Formula  Symmetry  System  Functional  Remark  Result
ordered GaAlTe2.5S0.5  Cm, no. 8  -  r2SCAN+D3(BJ)  doubtful: the cells may differ in a second way, such as a distortion that only some of them made, so their differences needn't come from the stated change  highest zone-centre vibration of the computed cell 361.5 cm⁻¹
AlHf2SiGe  Cm, no. 8  -  PET-OMAD-S (machine-learned potential)  -  highest zone-centre vibration of the computed cell 430.4 cm⁻¹; energy of mixing from Hf2AlSi2 and Hf2AlGe2 in the Immm structure 4.213 meV/atom
Sn2VTiO8  Immm, no. 71  -  r2SCAN  -  highest zone-centre vibration of the computed cell 790.8 cm⁻¹; largest spin moment on one atom 0.876 μB
fluorite-type SrF2  -  -  r2SCAN  -  highest zone-centre vibration of the computed cell 355.3 cm⁻¹
Mg2PdAuAl  C2/c  -  EAM (force field)  doubtful: it relaxed to a cell whose proportions differ from the given one's by over 8%  highest zone-centre vibration of the computed cell 291.9 cm⁻¹; energy of mixing from Mg2Pd2Al and Mg2Au2Al in the Immm structure -3.179 meV/atom
Sn2AuCuSb2  P-4m2, no. 115  -  PBEsol  doubtful  highest zone-centre vibration of the computed cell 139.1 cm⁻¹
Cs3Rb3Au4I2  C2/m  -  r2SCAN  -  highest zone-centre vibration of the computed cell 96.83 cm⁻¹; energy of mixing from Cs3Au2I and Rb3Au2I in the Immm structure 3.126 meV/atom
Y2S2Se  R-3m  -  r2SCAN+D3(BJ)  -  highest zone-centre vibration of the computed cell 302.4 cm⁻¹
TaIrCoAl  R3m  -2% biaxial strain in the (110) plane  r2SCAN  -  highest zone-centre vibration of the computed cell 336.3 cm⁻¹; largest spin moment on one atom 1.631 μB; energy relative to the unstrained cell 16.18 meV/atom; mean in-plane stress, positive in tension -9.389 GPa
Al3Rh2Ta  P4/mmm, no. 123  -  PET-OMat-S (machine-learned potential)  -  highest zone-centre vibration of the computed cell 370.1 cm⁻¹
ordered Cs1.5Na1.5H2F  Amm2, no. 38  -  SevenNet-l3i5 (machine-learned potential)  -  highest zone-centre vibration of the computed cell 787.0 cm⁻¹
CdZn5Te5Se  Cm, no. 8  -  HSE06  -  highest zone-centre vibration of the computed cell 191.9 cm⁻¹; energy of mixing from Cd6Te5Se and Zn6Te5Se in the Cm structure 10.77 meV/atom
Bi2Lu5LaO6  Cm, no. 8  -  r2SCAN  -  highest zone-centre vibration of the computed cell 539.6 cm⁻¹
Al4Sb3As  Pm-3m  -  HSE06  -  highest zone-centre vibration of the computed cell 236.4 cm⁻¹
L12 CrPd3  Pm-3m  -1.5% uniaxial strain along [001], other dimensions held  PET-OMat-S (machine-learned potential)  -  highest zone-centre vibration of the computed cell 253.2 cm⁻¹; energy relative to the unstrained cell 2.022 meV/atom; uniaxial stress, positive in tension -2.914 GPa
Sr2PN  Cm, no. 8  -  PET-OMAD-S (machine-learned potential)  -  highest zone-centre vibration of the computed cell 891.8 cm⁻¹
InCu2BTe2Se2  P1, no. 1  -  HSE06  -  highest zone-centre vibration of the computed cell 545.2 cm⁻¹; energy of mixing from Cu2InBSe4 and Cu2InBTe4 in the I-4 structure 14.25 meV/atom
YCdRbBr3Cl3  P1, no. 1  -  r2SCAN  -  highest zone-centre vibration of the computed cell 256.8 cm⁻¹; energy of mixing from RbCdYBr6 and RbCdYCl6 in the P312 structure -1.560 meV/atom
BiSb3Se6  Pmn2_1, no. 31  -  PET-OMat-S+D3(BJ) (machine-learned potential)  -  highest zone-centre vibration of the computed cell 208.4 cm⁻¹; energy of mixing from Sb2Se3 and Bi2Se3 in the Pnma structure 1.331 meV/atom
Pt4Ni  C2/m, no. 12  -  EAM (force field)  -  highest zone-centre vibration of the computed cell 241.1 cm⁻¹
SrZn2Cl5F  Cm  -  PBEsol  -  highest zone-centre vibration of the computed cell 382.2 cm⁻¹
tetragonal perovskite SnSrO3  -  -  MACE-MPA-0 (machine-learned potential)  -  highest zone-centre vibration of the computed cell 714.1 cm⁻¹
HfZnO3  R-3, no. 148  -  r2SCAN+D3(BJ)-ATM  -  highest zone-centre vibration of the computed cell 674.8 cm⁻¹
FrZnI3  P63/mmc  -  HSE06  -  highest zone-centre vibration of the computed cell 149.4 cm⁻¹
AuAgInSn3  Pmm2  -  PET-MAD-S 1.6 (machine-learned potential)  -  highest zone-centre vibration of the computed cell 139.9 cm⁻¹; energy of mixing from AuAgIn4 and AuAgSn4 in the P4/mmm structure -5.102 meV/atom
CsHSe  P21/m  -  PBEsol  -  highest zone-centre vibration of the computed cell 2289 cm⁻¹
ordered YAl0.5Ga0.5O3  P2_1/c, no. 14  -  HSE06  -  highest zone-centre vibration of the computed cell 710.5 cm⁻¹; energy of mixing from YGaO3 and YAlO3 in the Pnma structure 3.729 meV/atom
ordered In0.25Ga0.5Al0.25As  Amm2, no. 38  -  MACE-MPA-0 (machine-learned potential)  -  highest zone-centre vibration of the computed cell 319.1 cm⁻¹; energy of mixing from In3AlAs4 and Ga3AlAs4 in the Amm2 structure 17.14 meV/atom
MnCoB  Fmmm, no. 69  -  SevenNet-0 (machine-learned potential)  -  highest zone-centre vibration of the computed cell 550.5 cm⁻¹
AuRbC2  P4/mmm, no. 123  -  PBEsol  -  highest zone-centre vibration of the computed cell 1986 cm⁻¹
ZrGaN2  C2/m, no. 12  -  PBEsol  doubtful: the k-mesh, or the interpolation on it, may be too coarse  highest zone-centre vibration of the computed cell 585.9 cm⁻¹
Ca2ClFAt2  P-4m2, no. 115  -  rVV10  -  highest zone-centre vibration of the computed cell 287.2 cm⁻¹